{"compound": "Ba2Pt2ZnCd", "space_group": "#12", "method": "DFT (PBEsol)", "electronic density of states near the Fermi level (within about 0.4 eV) [states/eV per atom]": 0.450, "maximum phonon frequency at Γ (simulation cell) [cm⁻¹]": 184.9, "E_mix (ref. BaPtZn and BaPtCd, both P63/mmc) [meV per atom]": -0.669}
{"compound": "HfPt4Se9Te", "space_group": "#156", "method": "r²SCAN+D3(BJ)", "electronic density of states near the Fermi level (within about 0.4 eV) [states/eV per atom]": 0.210}
{"compound": "InGaAl2N3As", "space_group": "#6", "method": "HSE06 hybrid DFT", "electronic density of states near the Fermi level (within about 0.4 eV) [states/eV per atom]": 0.053, "maximum phonon frequency at Γ (simulation cell) [cm⁻¹]": 615.4, "E_mix (ref. Ga2Al2N3As and In2Al2N3As, both Pm) [meV per atom]": 55.06}
{"compound": "IrGe2", "space_group": "#58", "method": "HSE12s", "electronic density of states near the Fermi level (within about 0.4 eV) [states/eV per atom]": 0.302}